With r2SCAN+rVV10, we obtain for Hg8Cd3RuTe12 (space group P1) a formation energy of -0.17 eV/atom.
With r2SCAN+D4, we obtain for Bi<sub>3</sub>AsTe<sub>6</sub> (space group R3m, no. 160) a formation energy of -0.18 eV/atom.